Simulation summary

Within HSE06 hybrid DFT, low-density amorphous InGaZnO4 (5.53 g/cm³) with one O atom replaced by F (E_F = E_CBM, chemical potentials from ½F2 and ½O2, O site with bonds of 1.83 Å to Ga, 1.98 and 2.49 Å to Zn and 2.16 Å to In before substitution) (remark: a learned potential made the glass; not checked against measurements; one site in one model) is found to have a defect formation energy E^f[X^q] for q = +1 of -0.53 eV.
Sc at an interstitial site (Sc(i)) in diamond cubic Si (spin-polarized, total moment 1 μB at charge state +2 and 2 μB at charge state +1) was studied in r²SCAN + one-dimensional multiphonon theory with HSE06 coupling (remark: the spin is unsure; from an extrapolated curve; other routes probably dominate; such values missed their lab check badly, and real capture can be far faster), where its direct nonradiative multiphonon electron capture cross section at room temperature, initial charge state +2 equals 1e-21 cm² and its direct multiphonon hole capture cross-section at room temperature, charge state +1 equals 8.2e-19 cm².
the antipolar Pbca phase of HfO2 with Al substituted on 6.25% of the cation sites and 1.56% of the O sites vacant for charge compensation (epitaxially strained to the (111) plane of the polar phase at -3% biaxial strain, in its own lowest-energy orientation, single Hf30Al2O63 SQS) was studied in r2SCAN meta-GGA (remark: not checked against measurements), where its smallest of the three pseudocubic lattice parameters equals 4.938 Å, its intermediate pseudocubic lattice parameter equals 4.992 Å and its length of the longest pseudocubic cell edge equals 5.153 Å.
one H2 molecule on free-standing pristine monolayer InSe was studied in transition-state theory on rev-vdW-DF2 on r²SCAN+rVV10 geometries (remark: not checked against measurements; rough, by a factor of ten or more; no tunnelling), where its base-10 logarithm of the membrane-crossing rate per opening in s⁻¹ from the gas phase at 1 bar and 25 °C equals -23.2 and its base-10 logarithm of the membrane-crossing rate per opening in s⁻¹ from the gas phase at 1 bar and 400 °C equals -6.3.
Br in place of one Mo atom 0.7 Å below the stepped Mo(321) surface (Br relaxes off the site) was studied in RPBE on rescaled rev-vdW-DF2 geometries (remark: the same calculation in rev-vdW-DF2 missed its lab check on pure metals), where its formation energy of substitutional Br on the Mo site relative to HBr(g) − 1/2 H2(g) and Mo(s) equals -0.62 eV and its segregation energy relative to the equivalent site 4.0 Å below the surface (negative if this site is favored) equals -4.86 eV.
Within ωB97X-D3(BJ), the gas-phase reaction Mo(MeCp)(CO)2(NO) + Si(OH)(NH2)3 → Mo(OSi(NH2)3)(CO)2(NO) + MeCpH (second reactant: a molecular model of a silanol on nitride; surface modeled: silicon nitride; MeCpH: 1-methylcyclopentadiene) is found to have a bond length r(Mo–C) (reactant 1, reacting bond) of 2.33 Å, a first-reactant Mayer bond order for the Mo–C bond that undergoes reaction of 1.75, a Mo partial charge in the first reactant (Hirshfeld scheme) of 0.35 e, a H–O interatomic distance for the bond undergoing reaction in the second reactant of 0.96 Å and a MBO(H–O) for the reacting bond in the second reactant of 0.94.
An In atom (bonded to 5 O; 2.86 Å from the defect) at interstitial H (charge +1; as a hydroxyl; nearest metals Ga at 2.5 Å, In at 2.6 Å, In at 2.6 Å, In at 2.9 Å and In at 2.9 Å) in non-crystalline In-Ga oxide of metal composition In:Ga = 1:2 was studied in r2SCAN meta-GGA (remark: not checked against measurements; a learned potential made the glass; includes a lasting rearrangement of the glass; without the cell's charged background, about 0.2 eV higher per unit of positive charge; with the core hole its sign may differ), where its In 1s BE shift (initial state only) vs. mean In BE of the defect-free film equals 0.11 eV and its In 1s binding energy shift in the initial-state approximation, relative to the same atom without the defect equals 0.12 eV.
Within r2SCAN meta-GGA, a free-standing 1.35 nm thick (110) film of W [Im-3m] (6 atomic layers) is found to have a DOS at E_F of 0.520 states/(eV atom).